{"formula": "Na2LuScO4", "sg": "R-3m", "case": "temperature: 300", "xc": "Boltzmann equation in PET-MAD (on a structure that the potential relaxed and DFT didn't)", "direction-averaged lattice thermal conductivity at 300 K from the phonon BTE with a machine-learning interatomic potential [W/m-K]": 7.80, "BTE-calculated κ_latt in the direction of easiest heat flow at 300 K (ML interatomic potential) [W/m-K]": 10.50, "phonon thermal conductivity κph in the direction where it is lowest, from the Boltzmann equation with an ML potential at 300 K [W/m-K]": 2.20, "lattice thermal conductivity anisotropy ratio κ_max/κ_min at 300 K (BTE, machine-learned potential)": 4.71, "direction-averaged LTC in the isotopically pure limit at 300 K (MLP-based phonon BTE) [W/m-K]": 7.80, "average phonon linewidth-to-frequency ratio at 300 K from the Boltzmann transport equation with a machine-learned interatomic potential [%]": 2.3}
{"formula": "NbOBr2", "sg": "C2", "case": "temperature: 300", "xc": "Boltzmann equation in PET-MAD, on a structure that the potential relaxed and DFT didn't", "direction-averaged lattice thermal conductivity at 300 K from the phonon BTE with a machine-learning interatomic potential [W/m-K]": 8.62, "direction-averaged LTC in the isotopically pure limit at 300 K (MLP-based phonon BTE) [W/m-K]": 8.68, "average phonon linewidth-to-frequency ratio at 300 K from the Boltzmann transport equation with a machine-learned interatomic potential [%]": 1.8, "proportion of lattice thermal conductivity due to interband phonon tunnelling at 300 K (Boltzmann transport, machine-learned interatomic potential) [%]": 2, "Γ_4ph/Γ_total of heat-carrying modes (300 K, BTE, ML potential) [%]": 13, "Λ50 at 300 K (phonon BTE, MLIP) [nm]": 38.5}
{"formula": "BaHfTe3", "sg": "Pnma", "case": "temperature: 300", "xc": "Boltzmann equation in PET-MAD, on a structure that the potential relaxed and DFT didn't", "direction-averaged lattice thermal conductivity at 300 K from the phonon BTE with a machine-learning interatomic potential [W/m-K]": 0.99, "BTE-calculated κ_latt in the direction of easiest heat flow at 300 K (ML interatomic potential) [W/m-K]": 1.14, "phonon thermal conductivity κph in the direction where it is lowest, from the Boltzmann equation with an ML potential at 300 K [W/m-K]": 0.81, "lattice thermal conductivity anisotropy ratio κ_max/κ_min at 300 K (BTE, machine-learned potential)": 1.40, "direction-averaged LTC in the isotopically pure limit at 300 K (MLP-based phonon BTE) [W/m-K]": 1.00, "average phonon linewidth-to-frequency ratio at 300 K from the Boltzmann transport equation with a machine-learned interatomic potential [%]": 3.4}
{"formula": "Bi6TeO12", "sg": "R-3", "case": "temperature: 300", "xc": "Boltzmann equation in PET-MAD, on a structure that the potential relaxed and DFT didn't", "direction-averaged lattice thermal conductivity at 300 K from the phonon BTE with a machine-learning interatomic potential [W/m-K]": 2.26, "BTE-calculated κ_latt in the direction of easiest heat flow at 300 K (ML interatomic potential) [W/m-K]": 3.34, "phonon thermal conductivity κph in the direction where it is lowest, from the Boltzmann equation with an ML potential at 300 K [W/m-K]": 1.73, "lattice thermal conductivity anisotropy ratio κ_max/κ_min at 300 K (BTE, machine-learned potential)": 1.93, "direction-averaged LTC in the isotopically pure limit at 300 K (MLP-based phonon BTE) [W/m-K]": 2.27, "average phonon linewidth-to-frequency ratio at 300 K from the Boltzmann transport equation with a machine-learned interatomic potential [%]": 3.4}
{"formula": "SrAg2GeSe4", "sg": "I222", "case": "temperature: 300", "xc": "Boltzmann equation in PET-MAD, on a structure that the potential relaxed and DFT didn't", "direction-averaged lattice thermal conductivity at 300 K from the phonon BTE with a machine-learning interatomic potential [W/m-K]": 0.61, "BTE-calculated κ_latt in the direction of easiest heat flow at 300 K (ML interatomic potential) [W/m-K]": 0.82, "phonon thermal conductivity κph in the direction where it is lowest, from the Boltzmann equation with an ML potential at 300 K [W/m-K]": 0.47, "lattice thermal conductivity anisotropy ratio κ_max/κ_min at 300 K (BTE, machine-learned potential)": 1.75, "direction-averaged LTC in the isotopically pure limit at 300 K (MLP-based phonon BTE) [W/m-K]": 0.62, "average phonon linewidth-to-frequency ratio at 300 K from the Boltzmann transport equation with a machine-learned interatomic potential [%]": 6.0}
{"formula": "CuBeScS3", "sg": "R3m", "case": "temperature: 300", "xc": "Boltzmann equation in PET-MAD (on a structure that the potential relaxed and DFT didn't)", "direction-averaged lattice thermal conductivity at 300 K from the phonon BTE with a machine-learning interatomic potential [W/m-K]": 6.90, "BTE-calculated κ_latt in the direction of easiest heat flow at 300 K (ML interatomic potential) [W/m-K]": 7.80, "phonon thermal conductivity κph in the direction where it is lowest, from the Boltzmann equation with an ML potential at 300 K [W/m-K]": 5.00, "lattice thermal conductivity anisotropy ratio κ_max/κ_min at 300 K (BTE, machine-learned potential)": 1.57, "direction-averaged LTC in the isotopically pure limit at 300 K (MLP-based phonon BTE) [W/m-K]": 6.90, "average phonon linewidth-to-frequency ratio at 300 K from the Boltzmann transport equation with a machine-learned interatomic potential [%]": 1.7}
{"formula": "Cs2PbTe5", "sg": "I4/mcm", "case": "temperature: 300", "xc": "Boltzmann equation in PET-MAD, on a structure that the potential relaxed and DFT didn't", "direction-averaged lattice thermal conductivity at 300 K from the phonon BTE with a machine-learning interatomic potential [W/m-K]": 0.34, "BTE-calculated κ_latt in the direction of easiest heat flow at 300 K (ML interatomic potential) [W/m-K]": 0.42, "phonon thermal conductivity κph in the direction where it is lowest, from the Boltzmann equation with an ML potential at 300 K [W/m-K]": 0.30, "lattice thermal conductivity anisotropy ratio κ_max/κ_min at 300 K (BTE, machine-learned potential)": 1.38, "direction-averaged LTC in the isotopically pure limit at 300 K (MLP-based phonon BTE) [W/m-K]": 0.34, "average phonon linewidth-to-frequency ratio at 300 K from the Boltzmann transport equation with a machine-learned interatomic potential [%]": 5.6}
{"formula": "Na2TlLuO4", "sg": "P2/m", "case": "temperature: 300", "xc": "Boltzmann equation in PET-MAD (on a structure that the potential relaxed and DFT didn't)", "direction-averaged lattice thermal conductivity at 300 K from the phonon BTE with a machine-learning interatomic potential [W/m-K]": 6.00, "BTE-calculated κ_latt in the direction of easiest heat flow at 300 K (ML interatomic potential) [W/m-K]": 7.90, "phonon thermal conductivity κph in the direction where it is lowest, from the Boltzmann equation with an ML potential at 300 K [W/m-K]": 3.40, "lattice thermal conductivity anisotropy ratio κ_max/κ_min at 300 K (BTE, machine-learned potential)": 2.34, "direction-averaged LTC in the isotopically pure limit at 300 K (MLP-based phonon BTE) [W/m-K]": 6.00, "average phonon linewidth-to-frequency ratio at 300 K from the Boltzmann transport equation with a machine-learned interatomic potential [%]": 3.6}